With r²SCAN, we obtain for CuCoAlSe4 [P4122] (at 300 K) (remark: metallic, and in good metals electrons carry most of the heat; the lattice part leaves out scattering by electrons, so may be too high) a lattice thermal conductivity of 7.7 W/(m K), an isotopically pure lattice thermal conductivity of 7.8 W/(m K), a lattice thermal conductivity in 100 nm grains of 3.8 W/(m K), a lattice thermal diffusivity of 3.8 mm²/s, an isochoric heat capacity of 2.03 MJ/(m³ K) and a heat capacity weighted anharmonic linewidth percent of frequency of 1.0.
Calculations on Al2CTe [I-42d, tetragonal] (calculated at 600 K) with r²SCAN yield a lattice thermal conductivity (a) of 9.1 W/(m K), a lattice thermal conductivity (b) of 9.1 W/(m K) and a lattice thermal conductivity (c) of 10 W/(m K).
Calculations on BeNa2GeO4 [P2_1/c, monoclinic] (calculated at 600 K) with r²SCAN yield a lattice thermal conductivity (a) of 2.4 W/(m K), a lattice thermal conductivity (b) of 2.1 W/(m K) and a lattice thermal conductivity (c) of 1.8 W/(m K).
Calculations on Ba3In2P4O16 [P2_1/c, monoclinic] (calculated at 300 K) with r²SCAN yield a lattice thermal conductivity of 1.4 W/(m K), an isotopically pure lattice thermal conductivity of 1.5 W/(m K), a lattice thermal conductivity in 100 nm grains of 1.2 W/(m K), a lattice thermal diffusivity of 0.72 mm²/s, an isochoric heat capacity of 2.02 MJ/(m³ K) and a heat capacity weighted anharmonic linewidth percent of frequency of 2.8.
Calculations on In4MnZnS8 [Cm, monoclinic] (calculated at 600 K) with r²SCAN+rVV10 yield a lattice thermal conductivity of 2.3 W/(m K), an isotopically pure lattice thermal conductivity of 2.3 W/(m K), a lattice thermal conductivity in 100 nm grains of 1.7 W/(m K), a lattice thermal diffusivity of 1.3 mm²/s, an isochoric heat capacity of 1.75 MJ/(m³ K) and a heat capacity weighted anharmonic linewidth percent of frequency of 4.9.
Calculations on AlYTeO6 [P-31c, trigonal] (calculated at 600 K) with r²SCAN yield a lattice thermal conductivity of 5.6 W/(m K), an isotopically pure lattice thermal conductivity of 5.6 W/(m K), a lattice thermal conductivity in 100 nm grains of 4.3 W/(m K), a lattice thermal diffusivity of 1.8 mm²/s, an isochoric heat capacity of 3.16 MJ/(m³ K) and a heat capacity weighted anharmonic linewidth percent of frequency of 2.0.
With r²SCAN+rVV10, we obtain for Sn2Cd2Sb3P [C2, monoclinic] (calculated at 600 K) a lattice thermal conductivity (a) of 2.0 W/(m K), a lattice thermal conductivity (b) of 2.0 W/(m K) and a lattice thermal conductivity (c) of 1.9 W/(m K).
Calculations on wurtz-stannite GaCd2AgSe4 (calculated at 300 K) with r²SCAN+rVV10 yield a lattice thermal conductivity (a) of 1.2 W/(m K), a lattice thermal conductivity (b) of 1.1 W/(m K) and a lattice thermal conductivity (c) of 1.3 W/(m K).